Calculated properties

Q: What does phonons alone in r²SCAN, at 300 K give for CaH in P4/nmm?
A: The r2SCAN electron mean free path at room temperature is 19.4 nm.

Q: What does DFT-r2SCAN give for AcBiOS2 in C2/m?
A: The electron DOS mass is 1.58 m_e, the m*e along the lightest axis is 0.29 m_e, the heaviest principal electron mass is 35.81 m_e, the energy separation to the next conduction band at the CBM is 0.11 eV, the hole density-of-states effective mass is 3.51 m_e and the hole effective mass in the lightest direction is 1.50 m_e.

Q: What does DFT-HSE06 give for Na6H(CN2)2F in P-3m1, #164?
A: The computed smallest direct band-gap energy Eg,dir is 4.70 eV, the density is 2.05 g/cm³ and the ΔE vs. competing phases is 59 meV/atom.

Task: estimate the r²SCAN+rVV10 result for Ta3O7F in P2/c, #13 (remark: without LO-TO splitting).
Answer: highest optical phonon frequency at Γ 904 cm^-1

Task: estimate the an optimally tuned hybrid with spin-orbit coupling result for NaAuBr2 in Pmmn, #59.
Answer: computed band gap 5.2 eV

Q: What does DFT-r2SCAN give for Li7TaO6 in R3, #146?
A: The V/N is 9 Å³/atom.

Q: What does r²SCAN, averaged at 300 K give for Ba2MnZnSb2F2 in P-4m2, #115?
A: The average hole effective mass is 0.93 m_e.

Task: estimate the Boltzmann transport with scattering in proportion to the density of states (r²SCAN's bands fitted to HSE06's, with spin-orbit coupling) result for Rb2KAu3As2 in R-3m, #166 (temperature: 600, bands: hse06, doping: 20).
Answer: n-type Seebeck coefficient S (n = 10²⁰ cm⁻³, T = 600 K, scattering rate ∝ DOS) -63 uV/K and Seebeck coefficient α at 600 K for 10²⁰ cm⁻³ hole doping with relaxation time τ ∝ 1/DOS 265 uV/K

Q: What does DFT-r2SCAN give for SrSb2O2(CO3)2 in Ccc2?
A: The density is 4.63 g/cm³, the ΔE vs. competing phases is 4 meV/atom and the energy of cohesion is 5.25 eV per atom.

Task: estimate the at 0 K, r²SCAN+rVV10 result for MgSiTe5 in I-4, #82.
Answer: largest clamped electro-optic coefficient 2.12 pm/V, maximum clamped electro-optic figure of merit n³r 74.7 pm/V and clamped (n³r/ε)_max with ε along the field 5.57 pm/V

Task: estimate the r²SCAN, of the electrons alone, at long wavelengths result for CsWO2F3 in Imma, #74.
Answer: index of refraction (n) 1.560 and birefringence 0.107

Q: What does DFT-HSE06 give for Sr2SiSe3S in P2_1, #4?
A: The computed smallest direct band-gap energy Eg,dir is 3.41 eV.

Q: What does r²SCAN, averaged at 300 K give for Ba2Cd(BO3)2 in C2/m, #12?
A: The average hole effective mass is 1.78 m_e.

Q: What does DFT-r2SCAN give for Rh2Pt in Pnma, #62?
A: The heat of formation is 0.0 eV per atom.

Task: estimate the r²SCAN+rVV10 result for KTlTe2 in P-6m2, #187.
Answer: static dielectric constant ε0 11

Task: estimate the DFT-r2SCAN result for SrRh3Pb5 in P6/mmm, #191.
Answer: net spin moment 0.0 μ_B/atom

Task: estimate the DFT-HSE06 result for K2Ti(BO3)2 in R-3m.
Answer: net spin moment 0.0 μ_B/atom

Q: What does r²SCAN, from the optical spectrum give for MgWB4 in P6/mmm, #191?
A: The free-carrier plasma energy is 5.18 eV.

Q: What does r²SCAN+rVV10 give for BaSn2I6 in R-3m, #166?
A: The net spin moment is 0.0 μ_B/atom.

Task: estimate the DFT-PBEsol result for Ca2Ge2Bi in P4/mbm, #127.
Answer: Allen–Dynes logarithmic average frequency 11.3 meV and λ⟨ω²⟩ 58 meV²

Q: What does DFT-PBEsol give for LaIr2Ge2 in I4/mmm, #139?
A: The resistivity ρ at 300 K is 20 μΩ-cm.

Task: estimate the DFT-r2SCAN result for niobium dioxyfluoride in P-6m2, #187 (remark: without LO-TO splitting).
Answer: highest optical phonon frequency at Γ 881 cm^-1

Task: estimate the DD-r²SCANH with spin-orbit coupling result for BaSrNH in R3m, #160.
Answer: computed band gap 2.8 eV

Task: estimate the DFT-r2SCAN result for CsLiBi2 in R-3m, #166.
Answer: net spin moment 0.0 μ_B/atom